First-principles data

## N on O's site with added H near the interface of amorphous SiO2 on amorphous InGaZnO4 (model 2), 1.5 Å into the amorphous InGaZnO4 from interface 1
r2SCAN meta-GGA results
remark: one site in one model; the defect moves or rebonds away from this site; an unsure charge correction; the passivant doesn't stay bonded at the defect; a nearby site is lower; a lower state of another sort isn't counted; includes a wider rearrangement of the stack; its depth differs with its charge; not checked against measurements
energy released on binding a free H atom, with the defect in charge state +4 both before and after: 2.96 eV